Simulation summary

CaTh3As4 in P4/mmm was studied in r2SCAN meta-GGA, where its net magnetic moment equals 0.00 μB/atom.

Within r2SCAN+rVV10, Tl4Ta2S11 in P-1 is found to have a net magnetic moment of 0.00 μB/atom.

CsBi3S5 in Pnma, No. 62 was studied in r2SCAN+rVV10, where its net magnetic moment equals 0.00 μB/atom.

Rb4BaAs2Se in I4/mcm was studied in r2SCAN+rVV10, where its net magnetic moment equals 0.00 μB/atom.